DFT results

When P2OS2 in C2/m is calculated with DFT (LDA), the electron effective mass is 0.41 m_0.
When Ga4Mn2Sc in No. 139 is calculated with r²SCAN+rVV10, the ΔEf is -0.41 eV/atom.
We ran DFT (r2SCAN) on GaIn6P7 in No. 146 and found that its electron effective mass is 0.08 m_0.
When AgLaSbF in No. 129 (-3% uniaxial strain along [001], other dimensions held) is calculated with HSEsol (remark: doubtful: the gap is so narrow that the bands may be crossed or inverted), the calculated band gap is 0.05 eV.
When CoRu2Sb in Fm-3m is calculated with DFT (r2SCAN), the magnetic moment per atom is 0.59 μB per atom.
As measured, unstrained FeSi (phase not stated) has a saturation moment per atom of 0.1 μB (5 K, disordered alloy, per Fe atom, magnetisation measurements). When FeSi in No. 14 (-0.8% uniaxial strain along [100]) is calculated with DFT-PBEsol, the magnetic moment per atom is 0.37 μB per atom.
When ZrPt6Pd2 in No. 44 is calculated with hybrid DFT (HSE06), the density of states within about 0.2 eV of the Fermi energy is 0.652 states/eV per atom.
When ZnHg2Be2Te5 in No. 119 is calculated with MACE-MPA-0 (machine-learned potential), the C44 is 23.30 GPa, the νH is 0.320, the polycrystalline P-wave velocity is 3.376 km s⁻¹, the transverse acoustic velocity vT in polycrystalline form is 1.739 km s⁻¹ and the Debye temperature from elastic constants is 187.9 K.